Computed values

## In diffusion along the symmetric tilt grain boundary of hcp Ru with boundary plane (11-21) and tilt axis [1-100]
RPBE results
remark: the same calculation in r2SCAN missed its lab check
substitutional indium energy relative to the most stable indium state there: 0.00 eV
energy of the In–vacancy pair on the Ru lattice sites above the In ground-state configuration there: 1.21 eV